DFT results

1. CaRh2GeP in I4mm: r2SCAN meta-GGA unit-cell parameter a 4.056 Å, unit-cell parameter c 10.18 Å
2. MnNiP in P-62m, Pt substituting for Ni, 16.7% Pt: GGA-PBEsol unit-cell parameter a 5.874 Å, unit-cell parameter c 3.442 Å, ⟨dNN⟩ (dopant site, 4-fold coordination) 2.352 Å, ΔV_atom/V_atom 3.939 %
3. Rb2FeI4 in P21, Te substituting for I (site 1 of 4), 1 in 16: r2SCAN meta-GGA unit-cell parameter a 7.792 Å, lattice constant b 8.269 Å, unit-cell parameter c 10.34 Å, mean dopant–nearest-neighbour distance 2.449 Å, ΔV_atom/V_atom -0.299 %
4. LiTaCoGa in F-43m: r2SCAN meta-GGA unit-cell parameter a 5.871 Å, density 10.39 g cm⁻³, average nearest-neighbor distance 2.542 Å, shortest interatomic distance 2.542 Å